HSE06 on r2SCAN geometries run on amorphous mixed oxide of indium, gallium and zinc in the atomic proportions 10:1:1, In atom (bonded to 6 O; 3.54 Å from the defect) at an O vacancy (charge 0; the missing O was bonded to 2 In, 1 Ga and 1 Zn; nearest metals In at 1.4 Å, Ga at 1.7 Å, In at 2.5 Å, Zn at 2.6 Å and In at 3.5 Å) (remark: such values missed their lab check, which had only other elements; a learned potential made the glass) finished: nuclear quadrupole interaction constant C_Q(¹¹⁵In) = -158 MHz
RPBE//r2SCAN+rVV10 run on hydroxylated rutile SnO2(110), with 4.7 terminal OH and 4.7 bridging OH per nm², after replacing 9.3 OH per nm² by Br, 1.29 nm² cell (remark: sensitive to the slab's thickness) finished: modification-induced vacuum level shift, measured against the potential deep inside the slab = 0.29 eV